When an isolated neutral Pd–I atom pair (head-on approach along the lowest potential curve found, at the stated c.m. energy) is calculated with scalar-relativistic ωB97M-V (remark: not checked against measurements), the r_min at 1000 eV is 0.722 angstrom and the r_min at 3000 eV is 0.522 angstrom. When an isolated neutral H–B atom pair (head-on approach along the lowest potential curve found, at the stated c.m. energy) is calculated with scalar-relativistic Hartree-Fock (remark: not checked against measurements), the r_min at 1 eV is 0.817 angstrom, the r_min at 3 eV is 0.754 angstrom, the r_min at 10 eV is 0.626 angstrom, the r_min at 30 eV is 0.4626 angstrom, the r_min at 100 eV is 0.2692 angstrom and the r_min at 300 eV is 0.1338 angstrom. We ran scalar-relativistic LDA on an isolated neutral C–Se atom pair (head-on approach along the lowest potential curve found, at the stated c.m. energy) (remark: not checked against measurements) and found that its r_min at 1000 eV is 0.375 angstrom and its r_min at 3000 eV is 0.2295 angstrom. When an isolated neutral H–Si atom pair (head-on approach along the lowest potential curve found, at the stated c.m. energy) is calculated with scalar-relativistic LDA (remark: not checked against measurements), the r_min at 1 eV is 1.023 angstrom, the r_min at 3 eV is 0.957 angstrom, the r_min at 10 eV is 0.817 angstrom, the r_min at 30 eV is 0.626 angstrom, the r_min at 100 eV is 0.3829 angstrom and the r_min at 300 eV is 0.2196 angstrom. When an isolated pair of neutral Mn and In atoms (lowest electronic state found, head-on collision, by centre-of-mass energy) is calculated with scalar-relativistic ωB97M-V (remark: not checked against measurements), the r_min at 1 eV is 2.203 angstrom, the r_min at 3 eV is 1.987 angstrom, the r_min at 10 eV is 1.678 angstrom, the r_min at 30 eV is 1.408 angstrom, the r_min at 100 eV is 1.105 angstrom and the r_min at 300 eV is 0.840 angstrom. We ran scalar-relativistic CCSD(T) on an isolated pair of neutral Ga and Ru atoms (lowest electronic state found, head-on collision, by centre-of-mass energy) (remark: not checked against measurements) and found that its r_min at 1 eV is 1.801 angstrom, its r_min at 3 eV is 1.711 angstrom, its r_min at 10 eV is 1.545 angstrom, its r_min at 30 eV is 1.339 angstrom and its r_min at 100 eV is 1.079 angstrom. When an isolated neutral Se–Hf atom pair (head-on approach along the lowest potential curve found, at the stated c.m. energy) is calculated with scalar-relativistic ωB97M-V (remark: not checked against measurements), the r_min at 1000 eV is 0.670 angstrom and the r_min at 3000 eV is 0.4944 angstrom. We ran scalar-relativistic ωB97M-V on an isolated neutral Li–Y atom pair (head-on approach along the lowest potential curve found, at the stated c.m. energy) (remark: not checked against measurements) and found that its r_min at 1000 eV is 0.3069 angstrom and its r_min at 3000 eV is 0.1764 angstrom. We ran scalar-relativistic LDA on an isolated neutral Zn–Au atom pair (head-on approach along the lowest potential curve found, at the stated c.m. energy) (remark: not checked against measurements) and found that its r_min at 1000 eV is 0.666 angstrom and its r_min at 3000 eV is 0.492 angstrom. We ran scalar-relativistic Hartree-Fock on an isolated pair of neutral Be and Re atoms (lowest electronic state found, head-on collision, by centre-of-mass energy) (remark: not checked against measurements) and found that its r_min at 300 eV is 0.583 angstrom, its r_min at 1000 eV is 0.3886 angstrom and its r_min at 3000 eV is 0.2482 angstrom. When an isolated neutral Sb–Cs atom pair (head-on approach along the lowest potential curve found, at the stated c.m. energy) is calculated with scalar-relativistic CCSD(T) (remark: not checked against measurements), the r_min at 1 eV is 2.567 angstrom, the r_min at 3 eV is 2.286 angstrom, the r_min at 10 eV is 1.966 angstrom, the r_min at 30 eV is 1.660 angstrom, the r_min at 100 eV is 1.315 angstrom and the r_min at 300 eV is 1.025 angstrom. We ran scalar-relativistic LDA on an isolated neutral C–In atom pair (head-on approach along the lowest potential curve found, at the stated c.m. energy) (remark: not checked against measurements) and found that its r_min at 1000 eV is 0.4207 angstrom and its r_min at 3000 eV is 0.2691 angstrom. We ran scalar-relativistic MP2 on an isolated pair of neutral K and Nb atoms (lowest electronic state found, head-on collision, by centre-of-mass energy) (remark: not checked against measurements) and found that its r_min at 10 eV is 1.641 angstrom, its r_min at 30 eV is 1.364 angstrom, its r_min at 100 eV is 1.061 angstrom, its r_min at 300 eV is 0.812 angstrom, its r_min at 1000 eV is 0.561 angstrom and its r_min at 3000 eV is 0.384 angstrom. When an isolated neutral Pd–Pb atom pair (head-on approach along the lowest potential curve found, at the stated c.m. energy) is calculated with scalar-relativistic MP2 (remark: not checked against measurements), the r_min at 300 eV is 1.013 angstrom and the r_min at 1000 eV is 0.759 angstrom. When an isolated neutral Cd–Hg atom pair (head-on approach along the lowest potential curve found, at the stated c.m. energy) is calculated with scalar-relativistic ωB97M-V (remark: not checked against measurements), the r_min at 1000 eV is 0.760 angstrom and the r_min at 3000 eV is 0.558 angstrom. We ran scalar-relativistic Hartree-Fock on an isolated neutral Y–Cd atom pair (head-on approach along the lowest potential curve found, at the stated c.m. energy) (remark: not checked against measurements) and found that its r_min at 1000 eV is 0.689 angstrom and its r_min at 3000 eV is 0.4846 angstrom. We ran scalar-relativistic ωB97M-V on an isolated pair of neutral In and Sn atoms (lowest electronic state found, head-on collision, by centre-of-mass energy) (remark: not checked against measurements) and found that its r_min at 1000 eV is 0.725 angstrom and its r_min at 3000 eV is 0.524 angstrom. When an isolated neutral Sc–Ta atom pair (head-on approach along the lowest potential curve found, at the stated c.m. energy) is calculated with scalar-relativistic CCSD(T) (remark: not checked against measurements; lacks spin-orbit coupling, which matters here; less sure, as one determinant describes the pair poorly), the r_min at 1 eV is 1.816 angstrom. We ran scalar-relativistic LDA on an isolated neutral Sr–Zr atom pair (head-on approach along the lowest potential curve found, at the stated c.m. energy) (remark: not checked against measurements) and found that its r_min at 1 eV is 2.090 angstrom, its r_min at 3 eV is 1.938 angstrom, its r_min at 10 eV is 1.711 angstrom, its r_min at 30 eV is 1.460 angstrom, its r_min at 100 eV is 1.169 angstrom and its r_min at 300 eV is 0.905 angstrom. When an isolated neutral C–Te atom pair (head-on approach along the lowest potential curve found, at the stated c.m. energy) is calculated with scalar-relativistic Hartree-Fock (remark: not checked against measurements), the r_min at 1 eV is 1.579 angstrom, the r_min at 3 eV is 1.504 angstrom, the r_min at 10 eV is 1.357 angstrom, the r_min at 30 eV is 1.165 angstrom, the r_min at 100 eV is 0.893 angstrom and the r_min at 300 eV is 0.652 angstrom. We ran scalar-relativistic LDA on an isolated neutral Mg–Nb atom pair (head-on approach along the lowest potential curve found, at the stated c.m. energy) (remark: not checked against measurements) and found that its r_min at 1000 eV is 0.4985 angstrom and its r_min at 3000 eV is 0.327 angstrom. We ran scalar-relativistic PBE0 on an isolated neutral Fe–Tc atom pair (head-on approach along the lowest potential curve found, at the stated c.m. energy) (remark: not checked against measurements) and found that its r_min at 1 eV is 1.747 angstrom, its r_min at 3 eV is 1.569 angstrom, its r_min at 10 eV is 1.390 angstrom, its r_min at 30 eV is 1.215 angstrom, its r_min at 100 eV is 0.997 angstrom and its r_min at 300 eV is 0.796 angstrom. When an isolated neutral Ar–Pd atom pair (head-on approach along the lowest potential curve found, at the stated c.m. energy) is calculated with scalar-relativistic LDA (remark: not checked against measurements), the r_min at 1000 eV is 0.570 angstrom and the r_min at 3000 eV is 0.3893 angstrom. We ran scalar-relativistic CCSD(T) on an isolated neutral Fe–Nb atom pair (head-on approach along the lowest potential curve found, at the stated c.m. energy) (remark: not checked against measurements) and found that its r_min at 100 eV is 0.988 angstrom, its r_min at 300 eV is 0.793 angstrom, its r_min at 1000 eV is 0.594 angstrom and its r_min at 3000 eV is 0.4132 angstrom. We ran scalar-relativistic ωB97M-V on an isolated neutral Si–Ta atom pair (head-on approach along the lowest potential curve found, at the stated c.m. energy) (remark: not checked against measurements; lacks spin-orbit coupling, which matters here) and found that its r_min at 1 eV is 1.776 angstrom, its r_min at 3 eV is 1.695 angstrom, its r_min at 10 eV is 1.528 angstrom, its r_min at 30 eV is 1.303 angstrom and its r_min at 100 eV is 1.037 angstrom. When an isolated pair of neutral Be and Pd atoms (lowest electronic state found, head-on collision, by centre-of-mass energy) is calculated with scalar-relativistic Hartree-Fock (remark: not checked against measurements), the r_min at 1 eV is 1.520 angstrom, the r_min at 3 eV is 1.400 angstrom, the r_min at 10 eV is 1.205 angstrom, the r_min at 30 eV is 0.999 angstrom, the r_min at 100 eV is 0.766 angstrom and the r_min at 300 eV is 0.550 angstrom. We ran scalar-relativistic LDA on an isolated neutral Na–In atom pair (head-on approach along the lowest potential curve found, at the stated c.m. energy) (remark: not checked against measurements) and found that its r_min at 1 eV is 2.101 angstrom, its r_min at 3 eV is 1.871 angstrom, its r_min at 10 eV is 1.539 angstrom, its r_min at 30 eV is 1.258 angstrom, its r_min at 100 eV is 0.987 angstrom and its r_min at 300 eV is 0.739 angstrom. When an isolated pair of neutral Sr and Cd atoms (lowest electronic state found, head-on collision, by centre-of-mass energy) is calculated with scalar-relativistic CCSD(T) (remark: not checked against measurements), the r_min at 3000 eV is 0.4808 angstrom. When an isolated pair of neutral Ar and As atoms (lowest electronic state found, head-on collision, by centre-of-mass energy) is calculated with scalar-relativistic r²SCAN (remark: not checked against measurements), the r_min at 1000 eV is 0.523 angstrom and the r_min at 3000 eV is 0.3492 angstrom. We ran scalar-relativistic MP2 on an isolated pair of neutral H and Mn atoms (lowest electronic state found, head-on collision, by centre-of-mass energy) (remark: not checked against measurements) and found that its r_min at 10 eV is 0.836 angstrom, its r_min at 30 eV is 0.632 angstrom, its r_min at 100 eV is 0.4318 angstrom, its r_min at 300 eV is 0.2828 angstrom, its r_min at 1000 eV is 0.1502 angstrom and its r_min at 3000 eV is 0.0733 angstrom. We ran scalar-relativistic CCSD(T) on an isolated neutral Kr–Au atom pair (head-on approach along the lowest potential curve found, at the stated c.m. energy) (remark: not checked against measurements) and found that its r_min at 1000 eV is 0.707 angstrom and its r_min at 3000 eV is 0.517 angstrom. We ran scalar-relativistic r²SCAN on an isolated neutral Fe–Cu atom pair (head-on approach along the lowest potential curve found, at the stated c.m. energy) (remark: not checked against measurements) and found that its r_min at 1000 eV is 0.525 angstrom and its r_min at 3000 eV is 0.3736 angstrom.